Computed values

* initially bare Ir(100), after adsorbing 6.8 N per nm², 1.18 nm² cell: r2SCAN+rVV10 (remark: from a provisional projection) mean ICOHP of the intact back bonds to Ir before the modification (surface Ir bonded to 1 N of the added atoms) -1.62 eV, mean ICOHP of the intact back bonds to Ir after the modification (surface Ir bonded to 1 N of the added atoms) -1.36 eV